DFT results

Crystal	Method	Remark	Result
cubic ScAl₃(110) on tetragonal AgInS₂(110)	r²SCAN+rVV10	this method failed a lab check: work of separation	W_sep 1.72 J m-2
A15 Nb₃Au(100) on C49 ZrSi₂(010)	r²SCAN+rVV10	-	W_sep 4.86 J m-2; shortest interatomic distance across the interface 2.51 Å; Φ(Nb₃Au) − Φ(ZrSi₂) -0.91 eV
CrB-type TaB(001) on stannite Ag₂ZnSnS₄(103)	r²SCAN+rVV10	this method failed a lab check: work of separation	W_sep 2.55 J m-2
P-4m2 InGaP2(100) [zincblende (110)] on Fd-3m ZnAl2S4(110)	r²SCAN+rVV10	-	W_sep 0.65 J m-2; shortest interatomic distance across the interface 2.34 Å; dipole-induced potential shift at the interface -0.03 eV
orthorhombic HfSi(210) on rhombohedral Sr₃P₂O₈(011̄5)	r²SCAN+rVV10	this method failed a lab check: work of separation	W_sep 0.94 J m-2
SiC(110) (F4̄3m) on orthorhombic LaGaO₃(001)	r²SCAN+rVV10	-	W_sep 3.55 J m-2; shortest interatomic distance across the interface 1.68 Å; dipole-induced potential shift at the interface 1.45 eV
SiO₂(110) (I4̄2d) on hexagonal ZnO(101̄0)	r²SCAN+rVV10	-	W_sep 0.78 J m-2; shortest interatomic distance across the interface 1.65 Å; dipole-induced potential shift at the interface 0.45 eV
monoclinic Y₂GeO₅(201̄) on rhombohedral ZrCl₂(0001)	r²SCAN+rVV10	-	W_sep 0.27 J m-2; shortest interatomic distance across the interface 2.75 Å; dipole-induced potential shift at the interface 0.26 eV
P63/mmc Pm(0001) on P6/mmm YCu5(10-10)	r²SCAN+rVV10	-	W_sep 2.76 J m-2; shortest interatomic distance across the interface 2.71 Å; Φ(Pm) − Φ(YCu₅) -0.97 eV
cubic CaSe(100) on orthorhombic Zn₂SnO₄(010) [spinel (110)]	r²SCAN+rVV10	-	W_sep 1.11 J m-2; shortest interatomic distance across the interface 2.24 Å; dipole-induced potential shift at the interface -0.46 eV
Ag(111) on SrF2(111) (fluorite structure)	r²SCAN+rVV10	this method failed a lab check: a work of adhesion's change between two substrates	W_sep 0.43 J m-2; metal–substrate work of adhesion Wa (not exceeding 2σ_metal) 0.43 J m-2; Young contact angle θY 131 degrees
R-3 Te4O9(0001) on P-3m1 SrMg2N2(0001)	r²SCAN+rVV10	-	W_sep 1.07 J m-2; shortest interatomic distance across the interface 2.02 Å; dipole-induced potential shift at the interface 1.20 eV